Calculated properties

We ran PBE on the (111) facet of AgCo3 (space group #221) (4.3 Å thick film) and found that its surface energy is 1.3 J/m2.